DFT results

crystal & space group & case & method & remark & result \\
\hline
VMgO$_2$ & No. 141 & - & SOGGA11-X & - & calculated largest gap near E$_F$ 5.365 eV; calculated energy separation between the highest filled and lowest empty states 5.365 eV; largest local magnetic moment (spin contribution) 2.630 μ_B \\
CaZnOS & P63mc & (11-20) surface, 5.6 Å film & HSEsol & - & electron affinity (EA) 2.15 eV \\
Au$_4$Ag$_4$Li$_3$ & No. 8 & - & PBEsol & - & electronic DOS in a window of about ±0.4 eV centered on the Fermi energy 0.258 states/eV per atom; excess enthalpy over a mechanical mixture of C2/m Li$_3$Au$_8$ and C2/m Li$_3$Ag$_8$ -33.44 meV atom⁻¹ \\
IrTaTi$_2$(1 1 0) surface & No. 123 & film thickness 6.5 Å & LDA & doubtful: it includes the strain energy of another functional's geometry & γ$_{surf}$ 2.64 J/m² \\
SnAg$_4$(1 0 1) surface & No. 87 & film thickness 7.1 Å & r2SCAN & - & calculated band gap 0.00 eV \\
ordered Si$_{0.5}$Sn$_{0.5}$ & No. 25 & neutral interstitial oxygen (O$_{i}$), 24 atoms per supercell & r2SCAN & - & calculated energy separation between the highest filled and lowest empty states 0.089 eV \\
ordered Mg$_{0.8}$Zn$_{0.2}$In(1 1 0) surface & No. 123 & film thickness 6.7 Å & r²SCAN+SOC & doubtful & electronic DOS in a window of about ±0.2 eV centered on the Fermi energy 0.465 states/eV per atom \\
ordered Hf$_{0.75}$Zr$_{0.25}$S$_{1.25}$Te$_{0.75}$ & No. 156 & neutral tellurium antisite on the sulfur site (TeS) (site 1 of 5), 48 atoms per supercell & r²SCAN+D3(BJ) & - & electronic DOS in a window of about ±0.4 eV centered on the Fermi energy 0.198 states/eV per atom \\
Nb$_2$Ta$_2$HfC$_5$ & No. 12 & - & PBEsol & - & bulk modulus K 316 GPa \\
Sr2AlNbO6 & Fm-3m & Se substituting for Al, 1 in 4 & PBEsol & - & lattice parameter along the a axis 7.837 angstrom; average distance from the dopant site to its 6 nearest neighbors 2.008 angstrom; relative change in mean atomic volume 2.807 % \\
Al$_3$AgSc$_3$Ge$_2$(10$\bar{1}$0) surface & No. 189 & film thickness 11.7 Å & HSE06 & - & electronic DOS in a window of about ±0.2 eV centered on the Fermi energy 0.403 states/eV per atom \\
MoCo8 & I4/mmm & - & r2SCAN & doubtful & bulk modulus K 197 GPa \\